DFT results

* gas-phase dissociation FeCpEt(CO)2⁺ → FeEt(CO)2⁺ + Cp: ωB97M-V//ωB97X-D3(BJ) (remark: not checked against measurements) ΔE_diss(0 K) 2.89 eV
* gas-phase dissociation CrO2(OH)(OiPr)⁻ → CrO2(OiPr) + OH⁻: ωB97M-V//ωB97X-D3(BJ) (remark: not checked against measurements; the double hybrid and the other functionals disagree) ΔE_diss(0 K) 4.45 eV
* gas-phase dissociation CrO2(OEt)2⁺ → CrO2(OEt)⁺ + OEt: ωB97M-V//ωB97X-D3(BJ) (remark: not checked against measurements; the double hybrid and the other functionals disagree; a structure keeps a stray imaginary mode; the ion is at best metastable) ΔE_diss(0 K) 2.86 eV
* gas-phase dissociation CrO2(OH)(OtBu)⁺ → CrO2(OtBu) + OH⁺: ωB97M-V//ωB97X-D3(BJ) (remark: not checked against measurements; the double hybrid and the other functionals disagree; the ion is at best metastable) ΔE_diss(0 K) 6.47 eV
* gas-phase dissociation In(allyl)Me2⁻ → In(allyl)Me + CH3⁻: ωB97M-V//ωB97X-D3(BJ) (remark: not checked against measurements) ΔE_diss(0 K) 3.10 eV
* gas-phase dissociation PtMe3(NH2)⁻ → PtMe3⁻ + NH2: ωB97M-V//ωB97X-D3(BJ) (remark: not checked against measurements) ΔE_diss(0 K) 2.09 eV
* gas-phase dissociation MgCp(OtBu)⁻ → Mg(OtBu) + Cp⁻: ωB97M-V//ωB97X-D3(BJ) (remark: not checked against measurements; the ion is at best metastable) ΔE_diss(0 K) 1.77 eV
* gas-phase dissociation BMe2(SiMe3)⁻ → BMe2⁻ + SiMe3: ωB97M-V//ωB97X-D3(BJ) (remark: not checked against measurements; more diffuse functions might bind the anion more; the ion is at best metastable) ΔE_diss(0 K) 3.54 eV
* the gas-phase dissociation Te(NH2)(NEt2)⁻ → Te(NH2) + NEt2⁻: ωB97M-V//ωB97X-D3(BJ) (remark: not checked against measurements) ΔE_diss(0 K) 1.43 eV
* the gas-phase dissociation GaMe2(hmds)⁺ → GaMe2⁺ + hmds, hmds: bis(trimethylsilyl)amido: ωB97M-V//ωB97X-D3(BJ) (remark: not checked against measurements) ΔE_diss(0 K) 2.37 eV
* gas-phase dissociation Mg(EtCp)(OH)⁺ → Mg(EtCp)⁺ + OH: ωB97M-V//ωB97X-D3(BJ) (remark: not checked against measurements) ΔE_diss(0 K) 2.91 eV
* gas-phase dissociation NbPhF4⁻ → NbPhF3⁻ + F: ωB97M-V//ωB97X-D3(BJ) (remark: not checked against measurements; a ground state's spin is unsure) ΔE_diss(0 K) 5.92 eV
* the gas-phase dissociation W(CO)5(PMe3)⁺ → W(CO)5⁺ + PMe3: ωB97M-V//ωB97X-D3(BJ) (remark: not checked against measurements; far from the other functionals) ΔE_diss(0 K) 3.00 eV
* gas-phase dissociation Co(CO)(NO)(thf)⁺ → Co(CO)(NO) + THF⁺, thf: tetrahydrofuran: ωB97M-V//ωB97X-D3(BJ) (remark: not checked against measurements; spin-contaminated) ΔE_diss(0 K) 3.94 eV
* the gas-phase dissociation SbCl3(py)⁻ (in loosely held pieces) → SbCl2(py)⁻ (as loosely held pieces) + Cl, py: pyridine: ωB97M-V//ωB97X-D3(BJ) (remark: not checked against measurements) ΔE_diss(0 K) 3.24 eV
* gas-phase dissociation Y(NH2)(OEt)2⁺ → Y(OEt)2 + NH2⁺: ωB97M-V//ωB97X-D3(BJ) (remark: not checked against measurements) ΔE_diss(0 K) 7.23 eV
* gas-phase dissociation La(NEtMe)2(OH)⁺ → La(NEtMe)(OH)⁺ + NEtMe: ωB97M-V//ωB97X-D3(BJ) (remark: not checked against measurements) ΔE_diss(0 K) 1.60 eV
* gas-phase dissociation Hf(NMe2)3(O2CH)⁻ → Hf(NMe2)3⁻ + O2CH: ωB97M-V//ωB97X-D3(BJ) (remark: not checked against measurements; the ion is at best metastable) ΔE_diss(0 K) 5.79 eV
* the gas-phase dissociation CoCp(CO)(py)⁻ → Co(CO)(py)⁻ + Cp, py: pyridine: ωB97M-V//ωB97X-D3(BJ) (remark: not checked against measurements; spin-contaminated; a ground state's spin is unsure) ΔE_diss(0 K) 2.77 eV
* the gas-phase dissociation RhCp(NH3)⁻ (rearranged) → Rh(NH3)⁻ (as loosely held pieces) + Cp: ωB97M-V//ωB97X-D3(BJ) (remark: not checked against measurements; the ion is at best metastable; a dipole-bound anion wouldn't show in this basis) ΔE_diss(0 K) 3.03 eV
* the gas-phase dissociation GeH3(hmds)⁻ → GeH3 + hmds⁻, hmds: bis(trimethylsilyl)amido: ωB97M-V//ωB97X-D3(BJ) (remark: not checked against measurements; the ion is at best metastable) ΔE_diss(0 K) 0.68 eV
* the gas-phase dissociation NbCl5(NCMe)⁺ → NbCl4(NCMe)⁺ + Cl, NCMe: acetonitrile: ωB97M-V//ωB97X-D3(BJ) (remark: not checked against measurements) ΔE_diss(0 K) 0.58 eV
* gas-phase dissociation Pd(MeCp)(allyl)⁺ → Pd(allyl)⁺ + MeCp: ωB97M-V//ωB97X-D3(BJ) (remark: not checked against measurements) ΔE_diss(0 K) 2.62 eV
* the gas-phase dissociation Cr(CO)4(NMe3)⁺ → Cr(CO)4⁺ + NMe3: ωB97M-V//ωB97X-D3(BJ) (remark: not checked against measurements; far from the other functionals; the double hybrid and the other functionals disagree; a ground state's spin is unsure) ΔE_diss(0 K) 1.36 eV
* gas-phase dissociation NiCl2(tmeda)⁺ → NiCl(tmeda)⁺ + Cl, tmeda: tetramethylethylenediamine: ωB97M-V//ωB97X-D3(BJ) (remark: not checked against measurements; a ground state's spin is unsure) ΔE_diss(0 K) 1.32 eV
* the gas-phase dissociation InCl2(hmds)⁺ → InCl(hmds)⁺ + Cl, hmds: bis(trimethylsilyl)amido: ωB97M-V//ωB97X-D3(BJ) (remark: not checked against measurements) ΔE_diss(0 K) 2.21 eV
* gas-phase dissociation MnCp(CO)(SMe2)⁺ → MnCp(SMe2)⁺ + CO: ωB97M-V//ωB97X-D3(BJ) (remark: not checked against measurements; a ground state's spin is unsure) ΔE_diss(0 K) 0.35 eV
* gas-phase dissociation SeMePh⁺ → SePh + CH3⁺: ωB97M-V//ωB97X-D3(BJ) (remark: not checked against measurements) ΔE_diss(0 K) 4.52 eV
* the gas-phase dissociation Sc(NEtMe)2(OH)⁻ → Sc(NEtMe)(OH)⁻ (rearranged) + NEtMe: ωB97M-V//ωB97X-D3(BJ) (remark: not checked against measurements) ΔE_diss(0 K) 3.23 eV
* gas-phase dissociation Pd(MeCp)(allyl)⁻ (rearranged) → Pd(allyl)⁻ (rearranged) + MeCp: ωB97M-V//ωB97X-D3(BJ) (remark: not checked against measurements) ΔE_diss(0 K) 2.68 eV
* gas-phase dissociation AsMe2(OtBu)⁺ → AsMe(OtBu) + CH3⁺: ωB97M-V//ωB97X-D3(BJ) (remark: not checked against measurements) ΔE_diss(0 K) 4.47 eV
* the gas-phase dissociation Pd(OH)(hfac)⁺ → Pd(hfac)⁺ + OH, hfac: hexafluoroacetylacetonato: ωB97M-V//ωB97X-D3(BJ) (remark: not checked against measurements) ΔE_diss(0 K) 1.82 eV